According to r2SCAN ΔSCF on r2SCAN+rVV10 geometries, a surface Ge atom (bonded to 3 Ge, and to C of the adsorbate; 1.6 Å below the adsorbate-free surface's top heavy atom) beside reacted InMe3 (split into C2H6In (on O) and CH3 (on Ge)) on OH- and H-passivated Ge(100)-2×1 (one of each per dimer, OH lining one side of the row and H the other) (coverage 0.78 per nm²) (remark: its lab check passed, but had no case like this; a 3p hole stands in for the 3d one; other products may be lower) has an E_B(Ge 3d5/2) (adsorbate-free surface E_vac = 0, calibrated to one experimental line) of 34.00 eV, a Ge 3d5/2 relative binding energy (substrate line set to zero) of 0.16 eV, a Ge 3d5/2 CLS in the initial-state approximation, relative to the substrate peak of 0.00 eV and a Ge 3d5/2 core-level shift from the substrate line (final-state part only) of 0.16 eV.

At the PBEsol ΔSCF on r2SCAN+rVV10 geometries level, a surface Ge atom (bonded to Si and 2 Ge, and to O of the adsorbate; 0.6 Å below the adsorbate-free surface's top heavy atom) beside intact adsorbed O2 on pristine Si0.5Ge0.5(100) with buckled dimers in a p(2×2) arrangement (coverage 0.82 per nm²) (remark: one random arrangement of the alloy; a 3p hole stands in for the 3d one; at best metastable, as a reacted form is lower) shows an E_B(Ge 3d5/2) (adsorbate-free surface E_vac = 0, calibrated to one experimental line) of 34.27 eV and a Ge 3d5/2 relative binding energy (substrate line set to zero) of 0.35 eV.